## URe2 in Fd-3m
r²SCAN results
density of states within about 0.2 eV of the Fermi level: 2.004 states/eV per atom
spin polarisation near the Fermi level: 26.08 %
largest spin moment on one atom: 1.501 μB

## Nb4W2RuCu in R-3m, No. 166
HSE06 results
density of states within about 0.2 eV of the Fermi level: 0.447 states/eV per atom

## 2H-NbS2 in P63/mmc
LDA results
density of states within about 0.2 eV of the Fermi level: 0.880 states/eV per atom
energy relative to the R3m structure: 5.40 meV/atom

## Co3CuAl3 in R3m, No. 160, under uniaxial strain of +1.5% in the [0001] direction
GAM results
density of states within about 0.2 eV of the Fermi level: 0.697 states/eV per atom
spin polarisation near the Fermi level: -54.99 %
largest spin moment on one atom: 1.898 μB

## iridium oxide (IrO2) in R-3m, No. 166
r²SCAN+rVV10 results
density of states within about 0.2 eV of the Fermi level: 0.850 states/eV per atom
mean Fermi velocity: 2.420 10⁵ m/s

## Lu3Co2Zn in P4/mmm, on the lattice of Y3Co2Zn
PBEsol+SOC results
density of states within about 0.2 eV of the Fermi level: 0.578 states/eV per atom
largest spin moment on one atom: 0.576 μB
largest orbital moment on one atom, in size: 0.052 μB

## FePtNi4 in C2/m, No. 12, applied [001]–[010] shear of +3.6%
BEEF-vdW results
density of states within about 0.2 eV of the Fermi level: 0.811 states/eV per atom
spin polarisation near the Fermi level: -60.52 %
largest spin moment on one atom: 2.851 μB

## 1T-niobium diselenide
HSE06+D3(BJ) results
density of states within about 0.2 eV of the Fermi level: 0.418 states/eV per atom
mean Fermi velocity: 6.533 10⁵ m/s
shear modulus (Hill average): 48.49 GPa
Young's modulus (Hill average): 114.9 GPa
elastic constant C11: 175.3 GPa
elastic constant C12: 29.41 GPa

## YRu in P63/mmc, No. 194
HSE06 results
density of states within about 0.2 eV of the Fermi level: 0.352 states/eV per atom
mean Fermi velocity: 7.598 10⁵ m/s
shear modulus (Hill average): 41.94 GPa
Young's modulus (Hill average): 111.4 GPa
elastic constant C11: 150.3 GPa
elastic constant C12: 70.02 GPa

## MoPd in Pmma, No. 51
WC results
density of states within about 0.2 eV of the Fermi level: 0.845 states/eV per atom
mean Fermi velocity: 3.531 10⁵ m/s

## Au2CuIn in I4/mmm
PBEsol results
density of states within about 0.2 eV of the Fermi level: 0.282 states/eV per atom
mean Fermi velocity: 12.95 10⁵ m/s
energy relative to the Pmmn structure: 17.08 meV/atom

## δ-tungsten mononitride, applied [0001]–[1-100] shear of +4.5%
OFR2 results
density of states within about 0.2 eV of the Fermi level: 0.528 states/eV per atom
mean Fermi velocity: 6.704 10⁵ m/s
energy relative to the unstrained cell: 7.358 meV/atom
shear stress: 5.022 GPa